Calculated properties

We ran HSE06 + spin-orbit coupling on electron carriers in ZrHfCa2O6 (space group P2_1/c, No. 14) and found that its maximum PF/τ at room temperature with a Seebeck coefficient of at least 100 μV/K in magnitude is 6.1 ×10¹⁰ W/(m K² s).
We ran r²SCAN + spin-orbit coupling on mobile holes (h⁺) in cesium tetrafluoroaurate (space group Immm, No. 71) and found that its highest power factor normalised by the relaxation time at room temperature is 6.2 ×10¹⁰ W/(m K² s), its highest power factor normalised by the relaxation time at 600 K is 5.8 ×10¹⁰ W/(m K² s) and its highest power factor normalised by the relaxation time at 900 K is 4.7 ×10¹⁰ W/(m K² s).
When electron carriers in lanthana (space group R-3c, No. 167) is calculated with HSE06 + spin-orbit coupling, the highest power factor normalised by the relaxation time at room temperature is 4.7 ×10¹⁰ W/(m K² s), the highest power factor normalised by the relaxation time at 600 K is 15 ×10¹⁰ W/(m K² s) and the highest power factor normalised by the relaxation time at 900 K is 30 ×10¹⁰ W/(m K² s).
When electron carriers in sodium triniobate (space group Ibam, No. 72) is calculated with r²SCAN + spin-orbit coupling, the highest power factor normalised by the relaxation time at room temperature is 8.3 ×10¹⁰ W/(m K² s), the highest power factor normalised by the relaxation time at 600 K is 18 ×10¹⁰ W/(m K² s) and the highest power factor normalised by the relaxation time at 900 K is 26 ×10¹⁰ W/(m K² s).